| Compound | Symmetry | Case | Method | Remark | Result | experimental value |
|---|---|---|---|---|---|---|
| TiWZrC2 | R3m | - | GGA-PBEsol | - | density of states N(E) averaged over approximately E$_{F}$ ± 0.2 eV 0.317 states/eV per atom | - |
| Cd2SbPTe6 | Cm | - | MS2 | - | density of states N(E) averaged over approximately E$_{F}$ ± 0.2 eV 0.352 states/eV per atom | - |
| Cr1 Mo2 N4 Nb1 | P2/m, No. 10 | - | DFT-LDA | - | density of states N(E) averaged over approximately E$_{F}$ ± 0.2 eV 0.554 states/eV per atom; largest local spin magnetic moment μ$_{spin}$ 0.000 Bohr magnetons | - |
| Sn1 Te4 W1 | P2/m, No. 10 | at a pressure of 4 GPa | DFT-LDA | - | density of states N(E) averaged over approximately E$_{F}$ ± 0.2 eV 0.538 states/eV per atom | - |
| C4 Ge1 Si4 Sn1 | P3m1, No. 156 | - | rev-vdW-DF2 | doubtful | density of states N(E) averaged over approximately E$_{F}$ ± 0.2 eV 0.191 states/eV per atom | - |
| Ag3 Bi1 | P$\bar{6}$m2, No. 187 | - | GGA-PBE | - | density of states N(E) averaged over approximately E$_{F}$ ± 0.2 eV 0.365 states/eV per atom; average band velocity magnitude at E$_{F}$ 8.894 10⁵ m/s | - |
| Al1 C1 Ti3 | Pm$\bar{3}$m, No. 221 | - | r²SCAN | - | density of states N(E) averaged over approximately E$_{F}$ ± 0.2 eV 0.547 states/eV per atom | - |
| Ag2PbSnS4 | C2/m | - | revPBE | - | density of states N(E) averaged over approximately E$_{F}$ ± 0.2 eV 0.230 states/eV per atom | - |
| CdI2-type FeBr$_{2}$ | P$\bar{3}$m1, No. 164 | uniaxial strain ∥ [11$\bar{2}$0]: -1% | rev-vdW-DF2 | - | density of states N(E) averaged over approximately E$_{F}$ ± 0.2 eV 0.927 states/eV per atom; average band velocity magnitude at E$_{F}$ 1.247 10⁵ m/s; spin polarization around the Fermi energy -100 %; largest local spin magnetic moment μ$_{spin}$ 3.449 Bohr magnetons; elastic strain energy 0.446 meV per atom; uniaxial stress (tension positive) -0.596 GPa | unstrained FeBr2 (P-3m1): ordered moment = 4.2 μB (for Fe, 4.2 K) |
| Co1 Hf1 La2 O6 | Fm$\bar{3}$m, No. 225 | - | GGA-PBEsol | not the ground state; doubtful: the run may have ended in a false, metastable or unconverged electronic or spin state | density of states N(E) averaged over approximately E$_{F}$ ± 0.2 eV 0.547 states/eV per atom; spin polarization around the Fermi energy -75.77 %; largest local spin magnetic moment μ$_{spin}$ 2.490 Bohr magnetons | - |
| H2 Mg1 | Fm$\bar{3}$m, No. 225 | - | vdW-DF | - | density of states N(E) averaged over approximately E$_{F}$ ± 0.2 eV 0.046 states/eV per atom; total energy with respect to the rutile-type structure 134.8 meV per atom | - |
| Li1 Mo2 Na1 O4 | C2/m, No. 12 | (100) in-plane biaxial strain of -1.6% | GGA-PBEsol | doubtful | density of states N(E) averaged over approximately E$_{F}$ ± 0.2 eV 0.107 states/eV per atom | - |
| Ta2W2Mo3 | C2/m | - | BLYP | - | density of states N(E) averaged over approximately E$_{F}$ ± 0.2 eV 0.469 states/eV per atom | - |
| Hf1 Si2 Ti1 | Pmc2$_{1}$, No. 26 | -3% strain along [010], no Poisson relaxation | GGA-PBE | - | density of states N(E) averaged over approximately E$_{F}$ ± 0.2 eV 0.249 states/eV per atom | - |
| Re1 Se4 W1 | - | isolated sheet, under an in-plane biaxial strain of +3.6% | r²SCAN | - | density of states N(E) averaged over approximately E$_{F}$ ± 0.2 eV 0.320 states/eV per atom; elastic strain energy 33.91 meV per atom; average in-plane stress (tensile positive) 4.506 N/m | - |
| Ga2 Sn2 Sr1 | Imm2, No. 44 | - | GGA-PBE | - | density of states N(E) averaged over approximately E$_{F}$ ± 0.2 eV 0.406 states/eV per atom | - |
| As1 Ga1 In1 Sb1 | R3m, No. 160 | - | GGA-PBE | - | density of states N(E) averaged over approximately E$_{F}$ ± 0.2 eV 0.116 states/eV per atom | - |
| Al2 As2 Ga1 Sb1 | Immm, No. 71 | at a pressure of 2 GPa | r²SCAN | - | density of states N(E) averaged over approximately E$_{F}$ ± 0.2 eV 0.348 states/eV per atom | - |
| Cu | I4/mmm | - | WC | - | density of states N(E) averaged over approximately E$_{F}$ ± 0.2 eV 0.307 states/eV per atom; average band velocity magnitude at E$_{F}$ 10.80 10⁵ m/s | - |
| Li2PbSn | P4/mmm | - | SCAN | doubtful: the k-mesh, or the interpolation on it, may be too coarse | density of states N(E) averaged over approximately E$_{F}$ ± 0.2 eV 0.374 states/eV per atom; average band velocity magnitude at E$_{F}$ 10.74 10⁵ m/s | - |
| Sr2TiMnO6 | P4/mmm | +0.8% biaxial strain in the (001) plane | GGA-PBE | not the ground state; doubtful | density of states N(E) averaged over approximately E$_{F}$ ± 0.2 eV 0.104 states/eV per atom; spin polarization around the Fermi energy 54.80 % | - |
| C2 Mo1 Ti1 | R$\bar{3}$m, No. 166 | - | GGA-PBE | - | density of states N(E) averaged over approximately E$_{F}$ ± 0.2 eV 0.338 states/eV per atom; average band velocity magnitude at E$_{F}$ 5.211 10⁵ m/s | - |
| Pt1 Se4 Zr1 | P$\bar{3}$m1, No. 164 | (0001) in-plane biaxial strain of -0.8% | GFN1-xTB (tight binding) | doubtful: it relaxed to a cell whose proportions differ from the given one's by over 8% | density of states N(E) averaged over approximately E$_{F}$ ± 0.2 eV 0.354 states/eV per atom; elastic strain energy 0.809 meV per atom; mean in-plane normal stress in the tension-positive convention -0.895 GPa | - |
| Nb$_{2}$CGa MAX phase | - | - | AM05 | - | density of states N(E) averaged over approximately E$_{F}$ ± 0.2 eV 0.428 states/eV per atom | - |